crystal	symmetry	method	volume [Å^3/atom]
Sc4TiAl	Cmmm	r2SCAN meta-GGA	21.8